Simulation summary

Crystal & Space group & System & Functional & Offset of the first spectral maximum above the first inflection [eV] \\
\hline
Hf₂ON & P-3m1, no. 164 & element: N, hole: whole & r2SCAN & 4.0 \\
double perovskite Sr₂CuTeO₆ & - & - & r2SCAN & 0.5 \\